According to AM05, Ba4O3 (P-43m) (remark: doubtful: the gap is so narrow that the bands may be inverted) has an electron band mass of 0.27 m0.

According to DFT-r2SCAN, Cu2Ga2Te3Se (C2) has a ΔH<sub>f</sub> of -0.40 eV atom⁻¹.

According to DFT-PBEsol, Rb<sub>2</sub>SrCdAs<sub>2</sub> (P-4m2, tetragonal) has a hole eff. mass (directional harmonic avg.) of 0.882 m0, an arithmetic mean of the Voigt and Reuss shear moduli of 12.83 GPa, a Young's modulus (Voigt–Reuss–Hill average) of 32.74 GPa, a c<sub>11</sub> of 47.15 GPa and a c<sub>12</sub> of 16.02 GPa.

According to HSE12s, Cs<sub>2</sub>Rb<sub>2</sub>TlBr<sub>5</sub> (C2, monoclinic) has a V/N of 44.2 Å³ per atom.

According to HSE12s, dhcp palladium (+1.6% axial strain in the [11-20] direction) has a lowest Γ-point phonon frequency excluding acoustic modes (imaginary reported as negative) of 30.12 cm-1.

According to DFT-HSE06, EuMg2As2 (P-3m1) (-1.5% biaxial strain in the (0001) plane, other dimensions held) has a lowest Γ-point phonon frequency excluding acoustic modes (imaginary reported as negative) of 99.18 cm-1.

According to DFT-PBEsol, ordered PbS<sub>0.2</sub>Te<sub>0.8</sub> (R-3m, rhombohedral) has a lowest Γ-point phonon frequency excluding acoustic modes (imaginary reported as negative) of 30.49 cm-1, a κ<sub>l</sub>,avg (300 K) of 1.312 W/m·K, an in-plane (⊥ c) lattice thermal conductivity at 300 K of 1.254 W/m·K, a κ<sub>L</sub>,c(300 K) of 1.430 W/m·K and an average lattice thermal conductivity of the isotopically pure crystal at 300 K of 1.315 W/m·K.

According to DFT-r2SCAN, barium metavanadate (BaV<sub>2</sub>O<sub>6</sub>) (Pbam, orthorhombic) (with the lattice vectors of BaNb<sub>2</sub>O<sub>6</sub>) has a calculated smallest direct gap of 1.961 eV.